Computed values

At the r²SCAN level, Sn substituting for As (site 2 of 6) in In6GaPAs6 (space group Cm) (1 in 18) shows a lattice parameter along the a axis of 7.392 Å, a b lattice parameter of 4.267 Å, a length of lattice vector c of 24.62 Å, a ⟨d⟩ from the doped site to its 4 NNs of 2.747 Å and a change in cell volume per atom of 1.125 %.
At the HSE06+D3(BJ) level, a sheet of NbS2 (space group P-6m2) (3 layers) shows a vacuum work function of 6.36 eV.
According to SevenNet-l3i5 (machine-learned potential), a neutral missing Pb atom (next to 2 S, 3 Se and 1 Te) in Pb6S2Se3Te (space group P-1, No. 2) (36-atom cell, from the pure elements) has a defect formation enthalpy ΔH_f of 1.13 eV.
At the r²SCAN+D3(BJ) level, a sheet of TeAsCl (space group P63mc) (2 layers) shows a m_e* of 0.21 mₑ.
According to r²SCAN, CoAgCu3 (space group I4mm, No. 107) has a density of electronic states g(E) within roughly 0.4 eV on either side of the Fermi level of 0.536 states/eV per atom, an electron spin polarization in an energy window around E_F of -52.72 % and a largest on-site spin moment of 1.885 μB.
At the rMS-RPBEl level, La5CoAu2 (space group Pbam, No. 55) shows a density of electronic states g(E) within roughly 0.4 eV on either side of the Fermi level of 1.029 states/eV per atom.
According to HSE06, Cs4BaSrCd2As4 (space group I-42m) has a calculated band gap E_g of 1.08 eV.
At the HSE06 level, FrNa2AsS4(100) (space group I-42m, No. 121) (3.6 Å film) shows a valence band maximum below the vacuum level of 6.01 eV.
According to r²SCAN, a (100) slab of LaNi2SnP (about 11 Å thick (on the ordered crystal's own axes), with Y for the outermost La) has a vacuum work function of 4.21 eV.
At the HSE06 level, Sc-site Mn in Sc2Ru3Ni (space group R-3m, No. 166) (1 in 8) shows a ΔE_sub of 1.39 eV.
According to PET-OMat-S (machine-learned potential), Sr3Ni3Ga4 (space group R3m, No. 160) has a modulus of rigidity (Hill average) of 24.42 GPa, a Hill-averaged Young's modulus of 63.99 GPa, a C11 of 93.03 GPa, a C12 of 41.90 GPa, a C13 of 40.63 GPa and a C33 of 75.66 GPa.
At the r²SCAN level, Lu6In2S7O5 (space group P1) shows a volume per atom of 19.4 Å³ per atom.
At the PET-MAD-S 1.6 (machine-learned potential) level, Y4InS3 (space group I4/mmm, No. 139) shows a modulus of rigidity (Hill average) of 24.75 GPa, a Hill-averaged Young's modulus of 66.02 GPa, a C11 of 160.2 GPa, a C12 of 17.20 GPa, a C13 of 16.04 GPa and a C33 of 177.0 GPa.
At the r²SCAN+D3(BJ)-ATM level, a neutral missing O atom (next to 3 Ca and 3 V) in Ca2VO3 (space group C2/m, No. 12) (48-atom cell) shows a total spin moment per cell of 0.000 μB and a largest on-site spin moment of 2.316 μB.
At the TASK level, a (100) film of CsHSe (about 10 Å thick (on the ordered crystal's own axes), with Na for the outermost Cs) shows an electron affinity χ of 0.31 eV.
At the AM05 level, Mg3SeS2 (space group Pm, No. 6) shows a m_e* of 0.24 mₑ.